First-principles data

With r²SCAN, we obtain for tetragonal Cu$_2$SrS$_2$ [I4$_1$/amd, tetragonal] a quadrupole coupling size (Cu) of 55.9 MHz, a highest NQR line (Cu) of 28.0 MHz, a field gradient Vzz (S) of -3.73 ×10²¹ V/m², a field gradient's asymmetry (S) of 0.04, a quadrupole coupling size (S) of 6.26 MHz and a highest NQR line (S) of 3.13 MHz. Calculations on cubic AuNiTa$_6$ [Pm$\bar{3}$, cubic] with r²SCAN yield a nearest neighbours (Ta–Ta) of 2.54 Å, a nearest neighbours (Ta–Ni) of 2.87 Å and a nearest neighbours (Ta–Au) of 2.88 Å. Calculations on LiFeGe2O6 [C2/c] with r2SCAN+U yield a shear modulus of 52.5 GPa, a Young's modulus of 132 GPa, a Poisson ratio of 0.26, a density of 4.63 g/cm³, a hydrostatic bulk modulus of 79.9 GPa and a universal anisotropy index of 1.6. With r2SCAN+rVV10, we obtain for tetragonal BiZnBaF [P4/nmm, tetragonal] a volume of 25 Å³/atom.